Calculations on SiGeO4 (Cmmm, no. 65) with GW (G0W0@LDA) yield a calculated band gap of 5.49 eV.